Formula  Space group  Method  Absolute total-energy difference between ferromagnetic order and the most favorable alternative spin ordering in the random-phase approximation [meV per magnetic atom]
FeF3  P63/m  derived from the RPA on the spins' coupling (on r2SCAN+U's orbitals)  60
inverse spinel diiron nickel tetraoxide  P4_122, tetragonal  derived from the RPA on the spins' coupling (on r2SCAN+U's orbitals)  205
Fe14(BF4)3F39  R3, rhombohedral  derived from the RPA on the spins' coupling (on r2SCAN+U's orbitals)  88